| compound | system | method | remark | final-state energy on the reaction path, measured from the unreacted neutral dangling bond and isolated H2O [eV] |
|---|---|---|---|---|
| •Si≡O_3 centre near the Si(001)/SiO2 interface (model 4) | 3.3 Å into the amorphous SiO2 from interface 1, total charge 0, reaction: Si• + H2O → Si-OH + H | HISS | one path at one site in one model; the bonds that change differ from those named; only one step of a longer route, starting from an intermediate; not checked against measurements | -0.61 |